Calculated properties

## Co$_3$Zn$_2$ (P4/mmm)
r2SCAN results
largest on-site spin moment: 1.897 μB